Sr2SnSe2S2 (P2_1/m) | r²SCAN+rVV10 | electron effective mass 0.48 m₀